## amorphous SiO2 with 4.1 Si-CH3 per nm², Si atom (in Cl3Si; bonded to 3 Cl, and to O of the surface) of reacted SiCl4 (split into Cl3Si (on O) and Cl (on Si)), coverage 0.69 per nm²
r2SCAN ΔSCF on r2SCAN+rVV10 geometries results
remark: its lab check passed, but had no case like this; one small patch, and a learned potential made the glass; other products may be lower
Si 2p3/2 core ionization energy (relative to the vacuum level of the surface with no adsorbate, calibrated using one experimental peak): 108.66 eV
silicon 2p3/2 core-electron binding energy shift (ΔCEBE) from the same level in the substrate: 0.57 eV
initial-state contribution to the Si 2p3/2 core-level shift relative to the substrate peak: 1.03 eV
final-state component of the Si 2p3/2 CLS (referenced to the substrate line): -0.46 eV

## water-induced Ge–Si bond scission in aqueous GeH(SiH3)(OH)-SiH3 (a molecular model of SiGe), 3 further explicit waters, in pure water, direct path with no adduct
ωB97M-V/SMD//B3LYP-D4 results
remark: this method missed its lab check; ωB97M-V's barriers for Ge and SiGe are far above those from measured etch rates
gas-phase electronic energy term in the Gibbs free energy barrier ΔG‡ at 25 °C: 132.4 kJ mol⁻¹
solvation part of ΔG_act (continuum model, T = 25 °C): -9.0 kJ mol⁻¹
zero-point energy contribution to the Gibbs free energy of activation at 25 °C: -2.0 kJ mol⁻¹
thermal enthalpy correction to ΔG‡ (excluding ZPE) at 25 °C: -1.1 kJ mol⁻¹
entropic component of the activation free energy (−TΔS, 25 °C): 46.2 kJ mol⁻¹

## Al(CH3CH(CH2)CH3)2(Me-amd) adsorbed on Al-terminated θ-CuAl2(001), Me-amd: N,N'-dimethylacetamidinate
optB88-vdW//rev-vdW-DF2 results
remark: the same calculation in rev-vdW-DF2 missed its lab check
ΔE_ads (negative for stable adsorption): -2.11 eV
formation energy w.r.t. Al(s) + CH4(g) + NH3(g) + H2(g): 5.98 eV

## reaction dmap* → CH3N(CH3)CH2C(CH3)O* + H* on Ni/Si-terminated NiSi(010) (axes b < a < c), dmap: 1-dimethylamino-2-propoxide
optB88-vdW//rev-vdW-DF2 results
remark: the same calculation in rev-vdW-DF2 missed its lab check; the barrier may be too low, as DFT didn't follow the whole path
forward barrier E_a,fwd, referenced to the adsorbed reactant: 1.14 eV

## orthorhombic tantalum nitride Ta3N5 [Cmcm], C-for-Ta substitution (CTa), on the 8f site with 6 N neighbours at a mean 2.09 Å
DD-RSH-CAM results
shortest C–N separation, defect charge +3: 1.44 Å
Δr(C) from the lattice site, q = +3: 0.73 Å
shortest C–N separation, defect charge -1: 1.37 Å
Δr(C) from the lattice site, q = -1: 1.11 Å

## gaseous As(SiH3)2, name: bis(silyl)arsenic
r2SCAN-D4//ωB97X-D3(BJ) results
remark: not checked against measurements
ionization energy without geometry relaxation: 8.92 eV
IP_ad (cation rearranges during geometry optimization): 8.03 eV
VEA: 1.91 eV
adiabatic electron affinity: 2.16 eV
negative-ion vertical detachment energy: 2.33 eV

## HfZrO4 [Pc], Fe on Hf's site, polar orthorhombic phase, Hf and Zr in alternate (001) planes, charge -1, spin 5/2, about C1 symmetry, nucleus: O with 2 Zr at 2.10 to 2.23 Å, 1 Fe at 2.17 Å and 1 Hf at 2.24 Å, 2.17 Å from the atom with the most spin
HSE06 hybrid DFT results
a_iso(¹⁷O): -8.52 MHz
¹⁷O anisotropic HFCC A_aniso (A∥ = A_iso + 2A_aniso): -2.65 MHz
nuclear quadrupole coupling constant of ¹⁷O: -1.71 MHz
η_Q: 0.18
integrated spin magnetization in the atom's Voronoi volume: 0.080 electrons
spin-up minus spin-down s occupation in the atom's PAW sphere: 0.005 electrons

## the reaction SiH3OC(CH3)(CHC(CH3)(O))* → SiH2OC(CH3)(CHC(CH3)(O))* + H* on Ir(111)
rev-vdW-DF2 results
remark: this method missed its lab check; the barrier may be far too high, as the path may not begin at the reactant's lowest pose; it probably has a faster way to split; no saddle was found on the path; further bonds break past the saddle
E_a,app along the proposed path (gas-phase reactant as reference): -0.90 eV